## neutral He atom interacting with a neutral Zn atom in vacuum, lowest state found, referenced to the free atoms
scalar-relativistic Hartree-Fock results
remark: not checked against measurements
interaction energy (0.05 Å apart): 11767.5 eV
interaction energy (0.07 Å apart): 7388.0 eV
interaction energy (0.1 Å apart): 4339.0 eV
interaction energy (0.125 Å apart): 3038.0 eV
interaction energy (0.15 Å apart): 2225.5 eV
interaction energy (0.2 Å apart): 1285.6 eV

## wurtzite-type AlN with lanthanum substituted on 16.7% of the cation sites, zero external stress, single Al40La8N48 SQS cell, concerted ferroelectric switching via layered hexagonal geometry
DFT (LDA) results
remark: not checked against measurements
switching barrier: 284.0 meV per formula unit
energy of the reversed state relative to the start, with the dopants left in place: 10.9 meV per formula unit
spontaneous polarization (half the charge switched along c): 123.1 μC/cm²

## reaction SiH(SH)(g) + e⁻ → SiH⁺(g) + SH(g) + 2e⁻
B2GP-PLYP-D3(BJ)//ωB97X-D3(BJ) results
remark: not checked against measurements
thermochemical threshold energy at 0 K: 11.62 eV

## fluorine incorporated in place of oxygen in an amorphous In-Zn-O network (In-to-Zn ratio of 1 to 1), on a fourfold-coordinated O site with Zn (1.92, 1.96, 2.04 Å) and In (2.21 Å) neighbors in the pristine host
HSE06 (relaxed in HSE06) results
remark: a learned potential made the glass; not checked against measurements; one site in one model; includes a lasting rearrangement of the glass
reaction energy of filling the O vacancy (negative if favourable) (from ½F2, charge 0 when empty and +1 when filled, Fermi level at the conduction band minimum): -4.88 eV
reaction energy of filling the O vacancy (negative if favourable) (from ½F2, charge +2 when empty and +1 when filled, Fermi level at the conduction band minimum): -4.10 eV

## reaction Ta(Cp)* → Ta(cyclo[CCHCHCHCH])* + H* on Al-terminated Al3Ta(110)
RPBE//rev-vdW-DF2 results
activation barrier from the adsorbed reactant: 1.95 eV

## the reaction MoCl4* + B* → MoCl3* + BCl* on Mo(110) precovered with 23.2 B per nm², 1.12 nm² cell
harmonic transition-state theory on RPBE//rev-vdW-DF2 results
remark: an adsorbed state may be short-lived; the barrier may be too high, as the path starts above the reactants' lowest state; may be too fast, as any rise to the separated fragments isn't counted
log10 of the forward rate constant in s⁻¹ (200 °C, per site at unit coverages): 3.0
log10 of the forward rate constant in s⁻¹ (300 °C, per site at unit coverages): 4.8
log10 of the forward rate constant in s⁻¹ (400 °C, per site at unit coverages): 6.1

## a 5-atom In cluster on α-cristobalite SiO2(101) with 4.9 single silanols per nm², lowest heaped or upright form
r²SCAN+rVV10 results
shortest In-In distance within the cluster: 2.86 Å
shortest distance to a surface O atom: 2.73 Å
net Bader charge on the cluster: 0.23 e
net Hirshfeld spin moment on the cluster: 1.0 μB
adhesion energy against the free cluster frozen in this shape (positive if bound): 1.10 eV

## B2 PdAl
DFT-PBEsol results
lattice constant a: 3.043 Å
lab value: a = 3.036 Å (CsCl type, high-temperature phase)

## atomic Cl adsorbed on hydroxylated bixbyite Y2O3(111), with 3.1 bridging OH per nm², surface coverage 0.52 /nm²
r²SCAN+rVV10 results
remark: the gap nearly closes, so it's sensitive to the cell and method
deformation energy of the surface: 1.19 eV
interaction energy of the deformed adsorbate and surface: -3.62 eV
nonlocal dispersion term of the adsorption energy: -0.16 eV
zero-point energy change on adsorption: 0.02 eV
highest harmonic wavenumber of the adsorbate: 156 cm-1

## gas-phase ion-pair formation e⁻ + ZnMe(OMe) → ZnMe⁺ + OCH3⁻ + e⁻
r²SCAN-D4//ωB97X-D3(BJ) results
remark: not checked against measurements
thermochemical threshold energy at 0 K: 9.57 eV

## tetragonal MoSi2 in I4/mmm, randomly distributed O interstitials, 3.2 defects per 100 lattice sites, static lattice, directionally averaged
LDA + Kubo-Greenwood on PBEsol geometries results
remark: not checked against measurements; the extrapolation to zero broadening is over 20% unsure; the cells have too few levels near the Fermi level for a sure extrapolation; the host has few or slow carriers, so it may be off severalfold
residual resistivity: 166 μΩ cm
residual resistivity per defect concentration: 52 μΩ cm per % of sites

## one Cu atom on free-standing monolayer GaS with one S vacancy in the upper face
r²SCAN+rVV10 results
remark: not checked against measurements; leaving the opening costs more
barrier to pass through the sheet from its deepest site: 1.82 eV